Crystal & Space group & System & Theory & Remark & γ_surf [J/m^2] \\
\hline
Zr8N3O2 & C2/m, no. 12 & (1 1 0) slab, film thickness 11.0 Å & DFT-PBEsol & - & 2.00 \\
TaMoN & P4/nmm, no. 129 & (1 1 0) slab, film thickness 4.3 Å & DFT-r2SCAN & - & 2.43 \\
ZrNiGe & Pnma, no. 62 & (0 1 0) slab, film thickness 5.8 Å & DFT-r2SCAN & - & 2.24 \\
mu-Ta7Fe6 & - & (10-11) slab, film thickness 4.2 Å & DFT-r2SCAN & doubtful & 2.99 \\